Simulation summary

Calculations on MnNa2O8P2Sr in P-3m1 with DFT (PBEsol) yield an average electron effective mass of 1.07 m₀.
With DFT-LDA, we obtain for monoclinic gallium sesquisulfide in Cc an average electron effective mass of 0.25 m₀.
With MS0, we obtain for GeS2 (germanium(IV) sulfide) in I-42d ((100) in-plane biaxial strain of -1%) an average electron effective mass of 0.93 m₀.
With PBEsol+D3(BJ), we obtain for hexagonal beta-CCuNS an average electron effective mass of 0.84 m₀.
With DFT (PBEsol), we obtain for spinel zinc gallate in Fd-3m (+0.8% uniaxial deformation along [001]) an average electron effective mass of 0.24 m₀.
Calculations on alpha-CF4 in C2/c (at 1 GPa) with DFT-LDA yield an average electron effective mass of 1.79 m₀.
With DFT (PBEsol), we obtain for CaPb2Zr3O9 in Cmmm (at 4.5 GPa) an average electron effective mass of 0.57 m₀.
Calculations on AsCa2H in P4/nmm with DFT (PBEsol) yield an average electron effective mass of 0.57 m₀.
With DFT (r2SCAN), we obtain for Na3Mn2BiO6 in C2 (+0.75% biaxial strain in the (001) plane) an average electron effective mass of 1.80 m₀.
With rSCAN, we obtain for ordered Sn0.25Ge0.125Si0.625 in Amm2 an average electron effective mass of 0.13 m₀.
Experimentally, unstrained GaSe (phase not stated) has an electron mass of 1.6 m_e (along c, indirect-gap conduction band minimum). With optB88-vdW, we obtain for 3R-gallium(II) selenide (+1.5% uniaxial deformation along [11-20]) an average electron effective mass of 0.12 m₀.
With DFT (r2SCAN), we obtain for Lu6O12Te in R-3 an average electron effective mass of 0.65 m₀.
Calculations on AsLuOV in Pmma with DFT (r2SCAN) yield an average electron effective mass of 1.19 m₀.
With DFT (PBEsol), we obtain for the yttrium scandium indium nitride YSc4InN6 in P2/m an average electron effective mass of 0.24 m₀.
With DFT (PBEsol), we obtain for ClI5K2Na4 in C2/m (strained +1.2% in shear between [010] and [001]) an average electron effective mass of 0.30 m₀.
Calculations on KLiSn4Cl10 in I422 (at 1.5 GPa) with DFT (PBEsol) yield an average electron effective mass of 0.54 m₀.
With DFT (PBEsol), we obtain for CdF8H4Sr in F222 an average electron effective mass of 0.61 m₀.
As measured, unstrained Kr (solid, Fm-3m) has an electron mass of 0.5 m_e (from Wannier series of methyl iodide impurity, impurity absorption spectra). Calculations on Kr (krypton) in P63/mmc (under uniaxial strain of +2% in the [1-100] direction, other dimensions fixed) with TASK yield an average electron effective mass of 0.54 m₀.
Calculations on C6H8N2O2 in P21/c (+1.2% biaxial strain in the (001) plane) with HSE06+D3(BJ) yield an average electron effective mass of 2.55 m₀.
Calculations on CsMg4SbP2 in P4/mmm with DFT (PBEsol) yield an average electron effective mass of 0.33 m₀.
Calculations on the sodium scandium selenide NaScSe2 in P3m1 with DFT-LDA yield an average electron effective mass of 1.00 m₀.
With r2SCAN+D3(BJ), we obtain for ordered In0.75Ga0.25S in Cm ((100) in-plane biaxial strain of +2%) an average electron effective mass of 0.16 m₀.
Calculations on the lead tin hafnium oxide Pb3SnHf2O9 in P4/mmm (1.5 GPa) with SCAN (remark: doubtful) yield an average electron effective mass of 0.29 m₀.
Calculations on La2ScAlO6 in C2/m with DFT (PBEsol) yield an average electron effective mass of 0.95 m₀.